Simulation summary

- rhombohedral HfSSe in R3m, no. 160, using the ReSSe cell parameters: PBE+D3(BJ) DOS within ~0.2 eV of E_F 0.799 states/eV per atom, average Fermi velocity 3.158 10⁵ m/s
- GeSb2SeTe3, 2D form: r2SCAN meta-GGA calculated band-gap energy 0.80 eV
- orthorhombic CaYb in Pmmn, no. 59: GGA-PBEsol (remark: doubtful) DOS within ~0.2 eV of E_F 1.056 states/eV per atom
- GeSb2STe3, 2D form, uniaxial strain ε_xx = -1.6%, x ∥ shortest lattice vector: r2SCAN meta-GGA calculated E_g (direct) 0.556 eV
- trigonal SnSi5 in P3m1, no. 156, +2.4% [0001]/[11-20] shear strain: GFN1-xTB (tight binding) strain energy per atom 1.290 meV/atom, stress in shear 0.738 GPa
- TaNbP2 in Imm2: WC volume per atom 15.6 Å³ per atom
- rhombohedral ordered GaTe0.25Se0.5S0.25 in R3m, no. 160, under biaxial strain of +2.4% in the (0001) plane: PBE+D3 (remark: doubtful: the gap is so narrow that the bands may be inverted) electron effective mass 0.09 m0
- ScHO2 in R-3m: GW (G0W0 from PBE) calculated band-gap energy 6.33 eV
- WC-type MoN in P-6m2, no. 187: GGA-PBEsol lowest optical phonon frequency at Γ (imaginary shown as negative) 502.7 cm⁻¹
- tetragonal CuAlSiSe4 in I-4, no. 82, under biaxial strain of -3% in the (001) plane: PET-OMat-S (machine-learned potential) strain energy per atom 9.383 meV/atom, mean in-plane stress (negative in compression) -2.256 GPa
- orthorhombic Mn3CuZn4 in Cmmm, no. 65: GGA-PBEsol magnetization M 1.03 μB per atom
- monoclinic Ge2Sb2Te5 in Cm, no. 8, (001) in-plane biaxial strain of +3%, no out-of-plane cell relaxation: GGA-PBEsol mean in-plane stress (negative in compression) 2.780 GPa
- orthorhombic Cd2MnS3 in Imm2, no. 44, uniaxial strain ∥ [010]: +1.5%: CHGNet 0.3.0+D3(BJ) (machine-learned potential) strain energy per atom 0.297 meV/atom, uniaxial stress σ (positive in tension) 0.269 GPa
- ScPb2TaO6 in Pmm2, +2% biaxial strain in the (001) plane: GGA-PBEsol hole effective mass (harmonic mean over directions) 0.706 m0, strain energy per atom 9.178 meV/atom, mean in-plane stress (negative in compression) 5.511 GPa
- Nb2CN in Pmm2, -2% biaxial strain in the (100) plane: GGA-PBE (remark: without LO-TO splitting) ω_max(Γ) 632 cm⁻¹
- CdPbO2, 2D form, +2% equibiaxial in-plane strain: HSE03 calculated band-gap energy 2.32 eV